First-principles data

| Formula | Symmetry | System | experiment | Functional | Remark | Result |
|---|---|---|---|---|---|---|
| Cr₃TiTe₈ | R3̄m | - | - | TM | - | electronic DOS in a window of about ±0.4 eV centered on the Fermi energy 0.458 states/eV per atom; largest on-site spin moment 2.803 μB |
| CoPS | Pmn21 | - | CoPS (pyrite-type derivative, tetragonal): band gap = 0.4 eV (298 K) | HISS | - | calculated widest gap in the density of states around EF 1.620 eV; calculated energy of the lowest unoccupied state relative to the highest occupied state 1.620 eV |
| InAg₂NaCl₆ | R3 | Sn_{In} defect, substitution level 1/4 | - | GGA-PBEsol | - | net magnetic moment of the simulation cell (spin only) 1 μB; largest on-site spin moment 0.248 μB |
| C14 HfFe2 | P63/mmc | (10-10) surface, 4.2 Å film | - | MACE-MPA-0 (machine-learned potential) | - | surface energy σ 2.20 J m-2 |
| Nb₅SiAs₂ | C2/c | As_{Si}× defect, 32-atom simulation cell | - | r²SCAN | - | mean outward NN displacement Δr around the defect 0.033 Å; maximum host-atom displacement 0.068 Å |
| Zn₂Cd₄S₅Te | P3m1 | Ga_{Zn} defect (next to 4 S), substitution level 1/6 | - | r²SCAN | - | lattice parameter along the a axis 4.154 Å; c 20.18 Å; mean dopant–neighbour distance over the 4 closest atoms 2.474 Å; relative variation of the volume per atom 1.019 % |
| Zn₄MgS₄Se | Imm2 | - | - | r²SCAN | - | lattice parameter along the a axis 3.886 Å; cell parameter along the b axis 3.886 Å; c 27.52 Å |
| ordered CdS₀.₃₇₅Se₀.₆₂₅ | P3m1 | Br_{Se} defect (site 2 of 5), substitution level 1/15 | - | r2SCAN+rVV10 | - | energy of substitution 0.65 eV |
| Cu₄NaSe₂S₂ | P3m1 | - | - | r²SCAN | doubtful: the cell and its end members may not have kept one structure | NaCu₄S₄–NaCu₄Se₄ mixing energy (P3̄m1 endmembers as reference) 14.03 meV atom⁻¹ |
| Zn₃K₂O₄ | C2/c | V_{O}× defect (site 1 of 2), 36-atom supercell, referenced to the pure elements | - | MACE-MPA-0 (machine-learned potential) | - | ΔEf 4.09 eV |
| high-temperature Ru₂Ge₃ | - | W_{Ru} defect (site 1 of 3), substitution level 1/16 | undoped Ru2Ge3 (tetragonal (high-temperature), P-4c2): band gap = 0.34 eV (high-temperature phase, from resistivity, resistivity vs temperature) | DSH | doubtful: the moment doesn't fit the electron count, so bands are partly filled on this k-mesh | calculated widest gap in the density of states around EF 0.393 eV; calculated energy of the lowest unoccupied state relative to the highest occupied state 0.000 eV; net magnetic moment of the simulation cell (spin only) 1.75 μB; largest on-site spin moment 0.736 μB |
| hexagonal chromium disilicide | - | Re_{Si} defect, substitution level 1/18 | - | SCAN+rVV10 | doubtful: it includes the strain energy of another functional's geometry | energy of substitution 2.84 eV |
| Zr2Ag3 | P4/nmm | - | - | r²SCAN | - | formation energy -0.08 eV/atom |
| VGe₃O₈ | Immm | - | - | r²SCAN | - | formation energy -2.06 eV/atom |
| Ba₂F₂BrI | P4mm | Te_{Br} defect, substitution level 1/4 | - | r2SCAN+D3(BJ)-ATM | - | net magnetic moment of the simulation cell (spin only) 1 μB; largest on-site spin moment 0.711 μB |
| Ga₂AuIrLa(1 0 0) surface | P4/nmm | t_film = 4.3 Å | - | v2-sregTM | - | electronic DOS in a window of about ±0.2 eV centered on the Fermi energy 0.468 states/eV per atom |